Simulation summary

When GaGeSbSe$_{4}$ (I$\bar{4}$m2) is calculated with revPBE, the near-Fermi-level density of states (DOS, window half-width ≈ 0.2 eV) is 0.283 states/eV per atom.
We ran r²SCAN on A15 vanadium-gallium (+2.25% shear deformation between [110] and [001]) and found that its near-Fermi-level density of states (DOS, window half-width ≈ 0.2 eV) is 1.675 states/eV per atom, its total energy per atom referenced to zero strain is 0.240 meV atom⁻¹ and its shear component of the stress tensor is 0.326 GPa.